First-principles data

At the DFT (PBEsol) level, monoclinic Cd₅SnS₅Se (No. 6) shows a volumetric mass density of 6.187 g/cm^3, an average nearest-neighbour interatomic distance of 2.699 angstrom, a unit-cell edge length a of 6.700 angstrom, a lattice parameter b of 3.885 angstrom, a c-axis length of 9.487 angstrom and an angle between the a and c axes of the conventional cell of 90.20 degrees.
At the DFT (r2SCAN) level, orthorhombic FeRhPt₄ (No. 38) shows a volumetric mass density of 17.59 g/cm^3, an average nearest-neighbour interatomic distance of 2.740 angstrom, a unit-cell edge length a of 4.490 angstrom, a lattice parameter b of 8.265 angstrom, a c-axis length of 4.779 angstrom and a mean Pt-site bond distance (CN = 12) of 2.756 angstrom.
At the hybrid DFT (HSE06) level, cubic Ag₁₅P₄S₁₆Cl₃ (No. 220) (+3% isotropic strain within the (110) plane) shows a volumetric mass density of 4.532 g/cm^3, an average nearest-neighbour interatomic distance of 2.308 angstrom, a distance from chlorine to the closest atom in its first coordination shell of 2.642 angstrom, a distance from Cl to its farthest first-shell neighbor of 2.691 angstrom and an εzz (z normal to the (110) plane) of -3.704 %.
According to DFT (r2SCAN), tetragonal AgCu₂AlTe₄ (No. 121) has a volumetric mass density of 5.794 g/cm^3, an average nearest-neighbour interatomic distance of 2.590 angstrom, a unit-cell edge length a of 6.094 angstrom, a c-axis length of 11.92 angstrom and a mean Cu-site bond distance (CN = 4) of 2.559 angstrom.
At the rev-vdW-DF2 level, Sr2TeSeS2 (Pm) shows a volumetric mass density of 4.411 g/cm^3, an average nearest-neighbour interatomic distance of 2.679 angstrom, a unit-cell edge length a of 4.257 angstrom, a lattice parameter b of 4.121 angstrom, a c-axis length of 9.587 angstrom and an angle between the a and c axes of the conventional cell of 93.53 degrees.
According to DFT (PBEsol), Sr2CoWO6 (Fm-3m) (-0.8% biaxial strain in the (001) plane) has a volumetric mass density of 7.085 g/cm^3, an average nearest-neighbour interatomic distance of 2.093 angstrom, a distance from strontium to the closest atom in its first coordination shell of 2.758 angstrom, a distance from Sr to its farthest first-shell neighbor of 2.780 angstrom and an εzz (z normal to the (001) plane) of 0.777 %.
At the DFT (r2SCAN) level, rhombohedral ZnCdTe₂ (No. 160) shows a volumetric mass density of 5.648 g/cm^3, an average nearest-neighbour interatomic distance of 2.699 angstrom, a unit-cell edge length a of 4.471 angstrom, a c-axis length of 22.06 angstrom and a mean Zn-site bond distance (CN = 4) of 2.689 angstrom.
At the DFT (r2SCAN) level, monoclinic Mg₂HgC₃N₆ (No. 12) shows a volumetric mass density of 4.311 g/cm^3, an average nearest-neighbour interatomic distance of 1.490 angstrom, a unit-cell edge length a of 5.857 angstrom, a lattice parameter b of 10.16 angstrom, a c-axis length of 5.137 angstrom and an angle between the a and c axes of the conventional cell of 111.5 degrees.
According to DFT (PBEsol), monoclinic Au₂CdPbS₃Te (No. 8) has a volumetric mass density of 7.352 g/cm^3, a unit-cell edge length a of 8.605 angstrom, a lattice parameter b of 8.579 angstrom, a c-axis length of 7.150 angstrom and an angle between the a and c axes of the conventional cell of 126.7 degrees.
According to DFT (PBEsol), Cu5S (C2/m) has a volumetric mass density of 8.161 g/cm^3, an average nearest-neighbour interatomic distance of 2.512 angstrom, a unit-cell edge length a of 8.140 angstrom, a lattice parameter b of 3.458 angstrom, a c-axis length of 5.353 angstrom and an angle between the a and c axes of the conventional cell of 109.1 degrees.
At the r2SCAN+D3(BJ) level, trigonal WNb₂S₃Se₃ (No. 156) shows a volumetric mass density of 6.468 g/cm^3, an average nearest-neighbour interatomic distance of 2.495 angstrom, a unit-cell edge length a of 3.381 angstrom, a c-axis length of 18.22 angstrom and a mean W-site bond distance (CN = 6) of 2.492 angstrom.
At the DFT (PBEsol) level, monoclinic WN (No. 12) shows a volumetric mass density of 15.31 g/cm^3, an average nearest-neighbour interatomic distance of 2.069 angstrom, a unit-cell edge length a of 4.087 angstrom, a lattice parameter b of 3.930 angstrom, a c-axis length of 5.457 angstrom and an angle between the a and c axes of the conventional cell of 101.6 degrees. In experiments on WN (hexagonal, P-6m2), the density is 15940 kg/m³, or 15.94 g/cm³.
According to DFT (r2SCAN), tetragonal Ti₂WFe₃ (No. 123) (remark: doubtful) has a volumetric mass density of 9.184 g/cm^3, an average nearest-neighbour interatomic distance of 2.589 angstrom, a unit-cell edge length a of 2.983 angstrom, a c-axis length of 9.082 angstrom and an average Fe-site bond length (first coordination sphere) of 2.730 angstrom.
At the hybrid DFT (HSE06) level, cubic SnHg₃S₄ (No. 215) (+1% isotropic strain within the (001) plane) shows a volumetric mass density of 6.307 g/cm^3, an average nearest-neighbour interatomic distance of 2.608 angstrom, a distance from tin to the closest atom in its first coordination shell of 2.759 angstrom, a distance from Sn to its farthest first-shell neighbor of 2.759 angstrom and an εzz (z normal to the (001) plane) of -1.549 %.
According to DFT (r2SCAN), orthorhombic V₃Mo₃Ge₂ (No. 25) has a volumetric mass density of 8.572 g/cm^3, an average nearest-neighbour interatomic distance of 2.479 angstrom, a unit-cell edge length a of 4.794 angstrom, a lattice parameter b of 4.908 angstrom, a c-axis length of 4.824 angstrom and a mean Mo-site bond distance (CN = 14) of 2.813 angstrom.
According to DFT (r2SCAN), Ta6V2Pt (Immm) has a volumetric mass density of 15.32 g/cm^3, an average nearest-neighbour interatomic distance of 2.752 angstrom, a unit-cell edge length a of 3.302 angstrom, a lattice parameter b of 9.467 angstrom, a c-axis length of 9.587 angstrom and a mean Pt-site bond distance (CN = 14) of 2.983 angstrom.
At the DFT (r2SCAN) level, orthorhombic Ru₃Ir₄Co (No. 38) shows a volumetric mass density of 17.32 g/cm^3, an average nearest-neighbour interatomic distance of 2.635 angstrom, a unit-cell edge length a of 3.784 angstrom, a lattice parameter b of 7.578 angstrom, a c-axis length of 7.561 angstrom and a mean Ir-site bond distance (CN = 12) of 2.683 angstrom.
According to DFT (PBEsol), tetragonal LaTeF (No. 129) has a volumetric mass density of 6.971 g/cm^3, an average nearest-neighbour interatomic distance of 2.807 angstrom, a unit-cell edge length a of 4.251 angstrom, a c-axis length of 7.526 angstrom and a mean La-site bond distance (CN = 4) of 2.591 angstrom.
At the r2SCAN+rVV10 level, trigonal ZrNbSnS₆ (No. 156) shows a volumetric mass density of 4.207 g/cm^3, an average nearest-neighbour interatomic distance of 2.537 angstrom, a unit-cell edge length a of 3.575 angstrom, a c-axis length of 17.66 angstrom and a mean Nb-site bond distance (CN = 6) of 2.517 angstrom.
According to DFT (r2SCAN), Sr5Pd (P4/mmm) has a volumetric mass density of 3.398 g/cm^3, an average nearest-neighbour interatomic distance of 3.629 angstrom, a unit-cell edge length a of 3.960 angstrom, a c-axis length of 16.97 angstrom and a mean Pd-site bond distance (CN = 8) of 3.298 angstrom.
According to rVV10, monoclinic Tl₂Te₅ (No. 15) has a volumetric mass density of 6.766 g/cm^3, an average nearest-neighbour interatomic distance of 3.007 angstrom, a unit-cell edge length a of 16.73 angstrom, a lattice parameter b of 4.585 angstrom, a c-axis length of 40.20 angstrom and an angle between the a and c axes of the conventional cell of 91.21 degrees.
At the DFT (r2SCAN) level, SrInAgSSe2 (Cmcm) shows a volumetric mass density of 5.770 g/cm^3, an average nearest-neighbour interatomic distance of 2.683 angstrom, a unit-cell edge length a of 4.091 angstrom, a lattice parameter b of 13.19 angstrom, a c-axis length of 10.67 angstrom and a mean In-site bond distance (CN = 6) of 2.820 angstrom.
According to DFT (PBEsol), monoclinic Mo₄Pd₄AgAu₃ (No. 5) has a volumetric mass density of 13.67 g/cm^3, an average nearest-neighbour interatomic distance of 2.717 angstrom, a unit-cell edge length a of 9.140 angstrom, a lattice parameter b of 8.236 angstrom, a c-axis length of 4.908 angstrom and an angle between the a and c axes of the conventional cell of 97.25 degrees.
At the DFT (r2SCAN) level, trigonal NbZrInC (No. 164) shows a volumetric mass density of 7.566 g/cm^3, an average nearest-neighbour interatomic distance of 2.447 angstrom, a unit-cell edge length a of 3.274 angstrom, a c-axis length of 14.70 angstrom and a mean Zr-site bond distance (CN = 3) of 2.275 angstrom.
According to rev-vdW-DF2, trigonal SnZrVS₆ (No. 156) has a volumetric mass density of 4.008 g/cm^3, an average nearest-neighbour interatomic distance of 2.512 angstrom, a unit-cell edge length a of 3.554 angstrom, a c-axis length of 17.17 angstrom and a mean Sn-site bond distance (CN = 6) of 2.558 angstrom.
According to DFT (r2SCAN), Ta4InSnC2 (P-6m2) has a volumetric mass density of 13.07 g/cm^3, an average nearest-neighbour interatomic distance of 2.386 angstrom, a unit-cell edge length a of 3.194 angstrom, a c-axis length of 14.11 angstrom and a mean Ta-site bond distance (CN = 3) of 2.185 angstrom.
At the DFT (r2SCAN) level, trigonal CaYLi₂Sn₂ (No. 164) shows a volumetric mass density of 4.315 g/cm^3, an average nearest-neighbour interatomic distance of 2.943 angstrom, a unit-cell edge length a of 4.769 angstrom, a c-axis length of 7.432 angstrom and a mean Li-site bond distance (CN = 3) of 2.753 angstrom.
According to r2SCAN+rVV10, orthorhombic PbSi₄C₇ (No. 38) has a volumetric mass density of 3.822 g/cm^3, an average nearest-neighbour interatomic distance of 1.675 angstrom, a unit-cell edge length a of 5.745 angstrom, a lattice parameter b of 2.643 angstrom, a c-axis length of 23.10 angstrom and a mean Pb-site bond distance (CN = 3) of 2.511 angstrom.
At the hybrid DFT (HSE06) level, tetragonal Pb₂Sc₂O₅ (No. 123) shows a volumetric mass density of 7.292 g/cm^3, an average nearest-neighbour interatomic distance of 2.189 angstrom, a unit-cell edge length a of 4.083 angstrom, a c-axis length of 7.984 angstrom and an average Pb-site bond length (first coordination sphere) of 2.868 angstrom.
According to DFT (r2SCAN), orthorhombic PbSnCdTe₃ (No. 44) has a volumetric mass density of 7.142 g/cm^3, an average nearest-neighbour interatomic distance of 3.084 angstrom, a unit-cell edge length a of 4.477 angstrom, a lattice parameter b of 6.393 angstrom, a c-axis length of 13.34 angstrom and a mean Cd-site bond distance (CN = 6) of 3.101 angstrom.
At the r2SCAN+D3(BJ) level, triclinic C₁₂H₁₆Cl₂AuN₄O₈ (No. 2) shows a volumetric mass density of 2.429 g/cm^3, an average nearest-neighbour interatomic distance of 1.208 angstrom, a unit-cell edge length a of 7.573 angstrom, a lattice parameter b of 7.681 angstrom, a c-axis length of 8.062 angstrom and a mean Au-site bond distance (CN = 4) of 2.183 angstrom.
According to DFT (r2SCAN), tetragonal NbAl₈ (No. 139) has a volumetric mass density of 3.545 g/cm^3, an average nearest-neighbour interatomic distance of 2.784 angstrom, a unit-cell edge length a of 8.720 angstrom, a c-axis length of 3.803 angstrom and a mean Nb-site bond distance (CN = 12) of 2.814 angstrom.